First-principles data

KY2AuTe4 (Cmcm), 197Au Mössbauer spectrum by r2SCAN+rVV10 -> quadrupole splitting (Au) 1.11 mm/s, field gradient Vzz (Au) 9.12 ×10²¹ V/m², field gradient's asymmetry (Au) 0.97
Al(SeO4)F (C2/c) by r2SCAN -> rms displacement along one axis at 0 K (Al) 0.045 Å, rms displacement along one axis at 0 K (Se) 0.033 Å, rms displacement along one axis at 0 K (O) 0.059 Å, rms displacement along one axis at 0 K (F) 0.056 Å
MnAl$_{2}$Si (P6$_{3}$/mmc) by r2SCAN+SOC -> orbital moments (spins along [120], Mn) 0.006 μB, orbital moments (spins along a, Mn) 0.007 μB
MgCN$_{2}$ (R-3m), T = 300 K by r2SCAN -> frequency below which heat is carried (50%) 170 cm-1, frequency below which heat is carried (90%) 280 cm-1